First-principles data

With r2SCAN+D3(BJ), we obtain for Zn$_{4}$InHg$_{3}$Al$_{4}$ in I4mm an excess enthalpy over a mechanical mixture of P4/nmm ZnInAl and P4/nmm ZnHgAl of 4.301 meV per atom.

Calculations on Zn$_{2}$InHgAl$_{2}$ in P4mm with HSE (remark: doubtful: it includes the strain energy of another functional's geometry) yield an excess enthalpy over a mechanical mixture of P4/nmm ZnInAl and P4/nmm ZnHgAl of 0.237 meV per atom.